DFT results

TASK predicts that nitrogen substituting for oxygen near the interface of amorphous SiO2 on amorphous InGaZnO4 (d_int = 1.1 Å (in a-InGaZnO4, from interface #2)) (remark: one site in one model; one charge is only metastable; the defect moves or rebonds away from this site; includes a wider rearrangement of the stack; an unsure charge correction; the same calculation in HSE06 missed its lab check) has a defect level (+4/+3) above EV of a-InGaZnO4 of 3.55 eV.
HSE06 predicts that nitrogen on the oxygen site with added hydrogen near the interface of a-Al2O3 on a-InGaZnO4 (d_int = 6.5 Å (in a-InGaZnO4, from interface #1)) (remark: one site in one model; a metastable level; the passivant doesn't stay bonded at the defect; this method missed its lab check) has a defect level (+1/0) above EV of a-InGaZnO4 of 1.04 eV.